Calculations on hexagonal VTaN2 [No. 174] ((0001)-plane biaxial strain: +2%) with vdW-DF-cx yield an average DOS within approximately ±0.4 eV of the Fermi level of 0.237 states/eV per atom.
With PBE, we obtain for a 2D slab of ZrHfS2Se2 (ε_biax = +0.75% in plane) a calculated minimum vertical band gap of 0.847 eV.
Calculations on trigonal MgCdSSe [No. 156] with WC yield an enthalpy of formation of -0.95 eV atom⁻¹.
Calculations on rhombohedral ordered Cd0.5Mg0.5S [No. 160] with PBE yield a calculated bandgap of 1.83 eV.